Computed values

| formula | space group | case | functional | result | experimental value |
|---|---|---|---|---|---|
| Na2SO | P31m, #157 | -1% equibiaxial strain in (0001) | PBE | lattice parameter along the a axis 7.104 Å; c 4.865 Å; mass density 2.203 g/cm³; average nearest-neighbor distance ⟨d_NN⟩ 2.054 Å; minimum first-shell distance around Na 2.282 Å; distance from Na to its farthest first-shell neighbor 2.499 Å | - |
| gamma-Si3N4 | Fd-3m | - | PET-OMat-S (machine-learned potential) | B_0 302 GPa | bulk modulus 300 GPa (γ (cubic spinel), polycrystal) |